Calculated properties

According to rVV10, HZO (Pc) (-1% equibiaxial strain in (001)) has a strain energy of 3.478 meV per atom and a mean in-plane stress (negative in compression) of -4.425 GPa. According to HSE06+D3(BJ), TiSiC2 (R3m) (-0.8% [11-20] uniaxial strain) has a calculated direct gap Eg,dir of 2.203 eV. According to GGA-PBE, KScZr2O6 (P4/mmm) has a formation energy of -2.87 eV/atom. At the GFN1-xTB (tight binding) level, SnGeSi6 (Cm) (+1.6% biaxial strain in the (010) plane) shows a V/N of 23.7 Å^3/atom. At the GGA-PBE level, a nanosheet of MoSTe (under an in-plane biaxial strain of +2%) (remark: doubtful) shows an EA of 3.64 eV. According to GGA-PBE, HfGe2SiO8 (Pmm2) (remark: doubtful: it includes the strain energy of another functional's geometry) has a formation energy of -2.01 eV/atom. According to PBE+D3(BJ), indium gallium antimonide (InGa2Sb3) (Imm2) (+2% equibiaxial strain in (001)) has a V/N of 31.7 Å^3/atom. According to GGA-PBEsol, the Fe-Co-Ni compound Fe3Co2Ni (Cmmm) (-3% [100] uniaxial strain) has a net magnetization of 1.96 μB per atom. According to GGA-PBE, magnesium zinc oxide (MgZnO2) (Pmn21) has a G_VRH of 44.63 GPa and a modulus of elasticity (Hill average) of 119.3 GPa. According to DFT-LDA, ZnCdSSe (R3m) has a direction-averaged hole mass mh (harmonic mean) of 0.230 m_e. According to GGA-PBEsol, mercury zinc sulfide (HgZnS2) (P3m1) (+1% equibiaxial strain in (10-10)) has a strain energy of 1.354 meV per atom and a mean in-plane stress (negative in compression) of 1.034 GPa. At the HSE06@PBE level, Bi3Se4Br (C2/m) shows a calculated direct gap Eg,dir of 1.535 eV.